Calculated properties

With r²SCAN+rVV10, we obtain for the reaction PH3(g) → PH2* + H* (dissociative adsorption) at two bonded surface atoms (bare Si and bare Si) on otherwise H-covered Si(110) (1.25 nm² cell) a transition-state interatomic distance of the P–Si bond made in the reaction of 2.26 Å, a transition-state interatomic distance of the H–Si bond made in the reaction of 2.06 Å, a TS bond length of the P–H bond that is cleaved of 1.59 Å and a ν_i(TS), lower bound of 891 cm^-1.